DFT results

| Formula | Symmetry | Theory | Theoretical bandgap energy [eV] |
|---|---|---|---|
| triclinic C10H6S2 | P-1, triclinic | vdW-DF-cx | 2.5 |
| Cd6S5Te | C2 | HSE06@PBE | 1.6 |